First-principles data

formula; symmetry; case; functional; specific surface energy [J/m2]
η2-AlCu; No. 12; (1 0 0) facet, 6.0 Å slab; MACE-MPA-0 (machine-learned potential); 1.27
GeSiO4; No. 14; (0 1 0) facet, 4.4 Å slab; GGA-PBE; 0.77
SrCa4S5; No. 166; (11-20) facet, 4.0 Å slab; GGA-PBEsol; 0.81
MoWN2; No. 187; (11-20) facet, 5.7 Å slab; PET-MAD-S 1.6 (machine-learned potential); 2.05